| Compound | System | Method | Remark | Result |
|---|---|---|---|---|
| XeF2/chlorinated m-HfO2(-111) with 2.3 terminal + 6.9 bridging Cl nm⁻² | associative (non-dissociative) adsorption at 0.76 nm⁻² | r2SCAN+rVV10 | at best metastable, as a reacted form is lower in r2SCAN+rVV10 | deformation energy of the surface 0.02 eV; adsorbate distortion energy 0.00 eV; interaction term of the adsorption energy, with adsorbate and surface in their deformed geometries -0.37 eV; nonlocal correlation contribution to the adsorption energy (dispersion) -0.18 eV; ΔZPE_ads 0.01 eV; highest harmonic vibrational frequency of the adsorbate 543 cm⁻¹ |
| electron ionization of gaseous SnH3(OH) with neutral loss of SnH3 to leave OH⁺ and 2 free electrons | - | PBE0-D3(BJ)//ωB97X-D3(BJ) | not checked against measurements | thermochemical onset at 0 K 16.66 eV |
| OH-terminated amorphous Al2O3 (7.2 OH nm⁻²) | reaction EtSH → SEt* + H* (by S-H scission; EtSH = ethanethiol), A = 1.11 nm², P = 10 Pa | transition-state theory on rev-vdW-DF2//r2SCAN+rVV10 | this method missed its lab check on sticking probabilities; one patch of a glass that a learned potential made; the slab has a lower form; with estimated vibrations | log k (base 10, k in s⁻¹) for the surface reaction from the adsorbed state at 250 °C 6.7 |
| beta-silicon nitride | B_N, 2c position of the N sublattice (on the triad axis), uncharged, B displaced from the site on relaxation, 1E20 defects/cm3 | HSE06 (partly with r2SCAN force constants) + T-matrix and Boltzmann transport | the same calculation in r2SCAN missed its lab check; this method makes the pure crystal's conductivity far too high | mean defect scattering rate of 2 THz phonons 0.36 ns⁻¹; mean defect scattering rate of 3 THz phonons 4.8 ns⁻¹; mean defect scattering rate of 4 THz phonons 4.8 ns⁻¹; mean defect scattering rate of 6 THz phonons 89 ns⁻¹; mean defect scattering rate of 8 THz phonons 97 ns⁻¹; mean defect scattering rate of 12 THz phonons 100 ns⁻¹ |
| reaction IrF6* + AlCl3* → IrF5* + AlCl3F* on the Al/Ir-terminated IrAl(110) surface | - | optB88-vdW//rev-vdW-DF2 | this method puts whole depositions too far uphill; the surface itself rearranges | reaction energy E_rxn, non-interacting separate adsorbates -2.34 eV |
| hydroxylated monoclinic ZrO2(-111) surface with a bridging OH density of 4.5 nm⁻² | reaction O-H* + ZrCp(NMe2)3 → O-Zr(C5H5)(NMe2)2* + HNMe2 (first ligand exchange), 1.33 nm² supercell | HSE06-D3(BJ)//r2SCAN+rVV10 | not checked against measurements | ΔE_rxn from the separated reactants to the separated products -2.46 eV; E(separated products, best site found) − E(separated reactants) -3.24 eV; energy of reaction from isolated reactants to adsorbed products, before any product desorbs -2.77 eV; desorption energy of the gaseous product 0.32 eV |
| surface step CH3C(CH)OH(ads) → CH3C(C)OH(ads) + H(ads) on CsCl-structured RuSi(110) with mixed Ru/Si termination | - | harmonic transition-state theory on rev-vdW-DF2 | this method missed its lab check on barriers | base-10 logarithm of the forward reaction rate constant in s⁻¹ at 200 °C 11.6; base-10 logarithm of the forward reaction rate constant in s⁻¹ at 300 °C 11.8; base-10 logarithm of the forward reaction rate constant in s⁻¹ at 400 °C 12.0; log10 of the backward rate constant in site⁻¹ s⁻¹ at 300 °C and unit coverages 9.5 |
| gas-phase dissociative electron attachment e⁻ + SiH3(nBu) → SiH2(nBu) + H⁻ | - | B2GP-PLYP-D3(BJ)//ωB97X-D3(BJ) | not checked against measurements | thermochemical onset at 0 K 3.35 eV |
| AlN in the amorphous state | reaction Al-N + H2 → Al-H + H-N of one molecule with one Al-N bond, at one 2.09 Å bond picked for a low transition state, with the attacked Al bonded to 4 N, and the leaving N to 4 Al at angles of 107°, 107° and 130° to the bond, before the molecule comes | r2SCAN+rVV10 | a learned potential made the glass | net atomic charge on the attacked Al (Bader) 2.39 e; partial charge (Bader) on the leaving N -2.40 e |
| amorphous In-Ga-Zn oxide (In:Ga:Zn = 5:1:6) | In atom (neighbours O at 2.07, 2.07, 2.08 and 2.15 Å; nearest metal In at 3.11 Å; 2.02 Å from the defect) at an O vacancy (charge +1; the missing O was bonded to 2 In and 2 Zn; nearest metals Zn at 2.0 Å, In at 2.0 Å, In at 2.1 Å, Zn at 2.2 Å and Zn at 3.1 Å) | r2SCAN meta-GGA | not checked against measurements; a learned potential made the glass; it may ionize in a larger cell; this method's Ga and In couplings were 30 to 70% too small in two measured radicals; the isotropic part lacks core polarization; this form is never the stable one in HSE06 | ¹¹⁵In isotropic hyperfine coupling constant 315 MHz; weakest principal hyperfine coupling to the indium-115 nucleus 302 MHz; principal ¹¹⁵In hyperfine coupling constant of intermediate magnitude 303 MHz; ¹¹⁵In HFCC (largest-magnitude principal component) 340 MHz |
| O-precovered Rh(111) (9.9 O per nm²) with adsorbed O2 | supercell area of 1.01 nm² | r2SCAN+rVV10//rev-vdW-DF2 | the same calculation in rev-vdW-DF2 missed its lab check on clean surfaces; the layer rearranges into a higher form than its reference, and a lower one may exist; an adsorbed state may be short-lived; the search may have missed a lower arrangement of the layer; the slab's lower magnetic state isn't used | change in E_ads with respect to the pristine surface (positive = less strongly bound) 1.41 eV |
| gas-phase DEA reaction BH2I + e⁻ → BH2 + I⁻ | - | B2GP-PLYP-D3(BJ)//ωB97X-D3(BJ) | not checked against measurements | thermochemical onset at 0 K 0.71 eV |
| transition state in the aqueous oxidation of the Ge-H bond of Ge(GeH3)3-H (a cluster model of germanium) by peracetic acid | 3 further explicit waters, etchant at 1 mol/L, one-step oxidation; at this point: Ge-O forms, H-O forms, Ge-H breaks and O-O breaks | B3LYP-D4/C-PCM | - | Ge–H_LG distance (LG: leaving group) 1.632 Å; magnitude of the unstable-mode frequency 784 cm⁻¹; germanium–oxygen separation along the forming bond 3.000 Å; ∠(incoming group···central atom–leaving group) 11 ° |
| aqueous cleavage of the Ge-F bond of [GeF5-F]²⁻ by water | 3 further explicit waters, in pure water, dissociative path | ωB97M-V/SMD//B3LYP-D4 | this method missed its lab check; continuum solvation is poor at so high a charge | ΔE_el(separated reactants → reactant complex) -45.1 kJ mol⁻¹; electronic energy of the first transition state relative to the separated reactants (Ge-F breaks) 52.3 kJ/mol; electronic energy of the intermediate relative to the separated reactants (with the bond broken and nothing in its place) 49.2 kJ/mol; second-transition-state electronic energy ΔE measured from the isolated reactants (Ge–O bond making) 50.9 kJ mol⁻¹; electronic energy of the post-reactive complex measured from the reactants at infinite separation -13.0 kJ mol⁻¹ |
| clean Mo(110) surface | MoO2Cl2 adsorbed on a full inhibitor layer of trimethoxy(propyl)silane (bound by Si(nPr)(OMe)3 → SiC5H13O2* + CH2O* + ½ H2; 2.0 per nm²), A = 1.54 nm², P = 10 Pa | transition-state theory on optB88-vdW//r2SCAN+rVV10 | not checked against measurements; it binds more strongly between the inhibitors; the adsorbed precursor is ionized, so this holds only at about one per cell; with estimated vibrations | log10 θ_eq of the intact molecule at 400 °C, neglecting reactions -4.5 |
| H adatom on Ru(10-15) | - | rev-vdW-DF2 | - | d_min(H–Ru), adsorbate H to surface Ru 1.82 Å |
| first transition state in the aqueous oxidation of the Si-C bond of Si(OH)3-CH2SiH3 (a cluster model of SiC or SiCO) by H2O2 | 3 further explicit waters, etchant at 1 mol/L, multistep oxidation; at this point: Si-O forms and 2 H transfers | B3LYP-D4/C-PCM | - | Si–C_LG distance (LG: leaving group) 1.881 Å; magnitude of the unstable-mode frequency 550 cm⁻¹; silicon–oxygen separation along the forming bond 1.932 Å; ∠(incoming group···central atom–leaving group) 86 ° |
| SiCl3⁻ formation through loss of neutral OH in DEA to gaseous SiCl3(OH) | - | B2GP-PLYP-D3(BJ)//ωB97X-D3(BJ) | not checked against measurements | thermochemical onset at 0 K 2.62 eV |
| isolated Ar⁰–Sb⁰ atom pair | zero of energy at infinitely separated atoms, lowest electronic state obtained | scalar-relativistic MP2 | not checked against measurements | two-body interaction energy at 0.9 Å separation 237.8 eV; two-body interaction energy at 1 Å separation 161.4 eV; two-body interaction energy at 1.1 Å separation 111.7 eV; two-body interaction energy at 1.2 Å separation 77.58 eV; two-body interaction energy at 1.3 Å separation 53.72 eV; two-body interaction energy at 1.4 Å separation 37.09 eV |
| single-silanol-terminated (101) surface of α-cristobalite SiO2 with a hydroxyl density of 4.9 nm⁻² | etch step (*O)Si(CH3)3 + HF(g) + NH3(g) → *OH + NH3(g) + SiF(CH3)3(g) (HF breaking the last Si-O back bond, with NH3 as the proton's relay), cell area 1.63 nm² | RPBE//r2SCAN+rVV10 | not checked against measurements | total binding energy of the two coadsorbed reactants relative to the free molecules and surface (negative if bound) -0.84 eV; E(separated products) − E(separated reactants) at the best site found -0.52 eV |
| a-In–Ga–Zn–O with cation ratio In:Ga:Zn = 1:3:6 | Ga atom (neighbours O at 1.82, 1.86, 1.88 and 1.91 Å; nearest metal Ga at 2.97 Å; 5.14 Å from the defect) at an O vacancy holding one H (charge 0; as H on metal; the missing O was bonded to 2 Ga and 2 Zn; nearest metals Zn at 1.8 Å, Zn at 2.2 Å, Ga at 2.7 Å, Ga at 3.1 Å and Ga at 3.4 Å) | r2SCAN meta-GGA | a learned potential made the glass; this form is never the stable one in HSE06 | integrated s spin density within the atom's PAW sphere 0.002 electrons; spin-up minus spin-down p occupancy of the atom's PAW sphere 0.001 electrons; n_d↑ − n_d↓ in the atom's PAW sphere 0.001 electrons |
| gaseous TaF5(OMe2)⁺ | doublet, in loosely held pieces, cation of: (dimethyl ether)pentafluorotantalum | ωB97X-D3(BJ) | - | vibrational zero-point energy 2.420 eV |
| the reaction TiH(NH2)* → Ti(NH2)* + H* on N/Ti-terminated TiN(100) | - | harmonic transition-state theory on r2SCAN+rVV10//rev-vdW-DF2 | the same calculation in rev-vdW-DF2 missed its lab check on barriers | base-10 logarithm of the forward reaction rate constant in s⁻¹ at 200 °C -5.7; base-10 logarithm of the forward reaction rate constant in s⁻¹ at 300 °C -2.4; base-10 logarithm of the forward reaction rate constant in s⁻¹ at 400 °C 0.0; log10 of the backward rate constant in site⁻¹ s⁻¹ at 300 °C and unit coverages 8.3 |
| perovskite SrTiO3 with 1 La for Sr and 1 Sc for Ti in 8 formula units | one quasi-random cell, stress-free, space group R3 | GGA-PBEsol | not checked against measurements | computed E_g 2.3 eV |
| (2×1) reconstruction of clean Si(001) | band of the Si-Si stretch of SiH2 bonded to Cl and Si (mixed with the motion of the slab's own bonds; one mode per cell) at the reacting site after the step SiH3Cl(g) → SiH2Cl* + H* (at the two atoms of one dimer (bare Si and bare Si)), 2.4 nm² surface cell | rev-vdW-DF2 | the product may have lower forms | vibrational frequency in the harmonic approximation 442 cm⁻¹ |
| the aqueous half-reaction [Cu(C2H6O7P2)(H2O)3] + e⁻ ⇌ [Cu(C2H6O7P2)(H2O)]⁻ + 2 H2O | ligand, in any protonation state: 1-hydroxyethane-1,1-diphosphonate | LC-ωPBE-D3(BJ)/SMD//B3LYP-D4 with no outer waters and a literature proton hydration energy | the same calculation in ωB97M-V/SMD missed its lab check; the method's mean absolute error on like measurements is 0.44 V | standard electrode potential vs SHE 0.38 V |
| gas-phase dissociative electron attachment e⁻ + SnH3(iPr) → SnH3 + iPr⁻ | - | B2GP-PLYP-D3(BJ)//ωB97X-D3(BJ) | not checked against measurements | thermochemical onset at 0 K 2.93 eV |
| Si0.5Ge0.5(100)-(2×1), with one H on each dimer atom | etch step (*Si)2(*SiH)GeF + HF(g) → (*Si)2GeF2 + *SiH2 (HF breaking the Ge-Si dimer bond), Ge site with initial d(Ge–F) = 1.76 Å and d(Ge–Si) = 2.40, 2.41, 2.45 Å, 1.22 nm² supercell | transition-state theory on RPBE//r2SCAN+rVV10 | r2SCAN+rVV10 missed its lab check on barriers; one random arrangement of the alloy | common logarithm of the reaction frequency per free site in s⁻¹ at 25 °C, gas supplied at 1 Torr -19.5; common logarithm of the reaction frequency per free site in s⁻¹ at 250 °C, gas supplied at 1 Torr -9.7; common logarithm of the reaction frequency per free site in s⁻¹ at 600 °C, gas supplied at 1 Torr -4.5; log10 of the first-order rate constant in s⁻¹ for reaction of the adsorbed reactant at 25 °C -11.9 |
| a-In–Ga–Zn–O with cation ratio In:Ga:Zn = 2:1:3 | O atom (bonded to 1 Ga and 3 Zn; 2.99 Å from the defect) at an O vacancy (charge 0; the missing O was bonded to 1 In, 1 Ga and 2 Zn; nearest metals Ga at 1.7 Å, In at 1.9 Å, Zn at 2.0 Å, Zn at 2.6 Å and Ga at 2.8 Å) | r2SCAN meta-GGA | not checked against measurements; a learned potential made the glass; it may ionize in a larger cell; with the core hole its sign may differ | initial-state O 1s binding energy relative to the average for oxygen in the defect-free film -0.03 eV; initial-state O 1s core-level shift (CLS) from the same atom's binding energy in the pristine structure -0.20 eV |
| wurtzite ZnO with Mg on 66.7% of the cation sites | stress-free, one quasi-random Mg32Zn16O48 cell | r2SCAN+rVV10 | the same calculation in HSE06 missed its lab check | computed E_g (counting any defect levels) 2.9 eV |
| gas-phase dissociation Ga(NEt2)⁺ → Ga⁺ + NEt2 | - | ωB97M-V//ωB97X-D3(BJ) | not checked against measurements | ΔE of dissociation at 0 K 1.76 eV |
| bare anatase TiO2(101) | etch step *TiF + HF(g) → *TiF-F + H (on 1 O) (HF splitting its H-F bond; once the site has reacted with 1 HF), 1.16 nm² supercell | ωB97M-V//r2SCAN+rVV10 | not checked against measurements; other bonds change too | overall reaction energy of the same dissociative step from non-interacting reactants to the most stable final state found (which may not be bonded as written) 0.03 eV |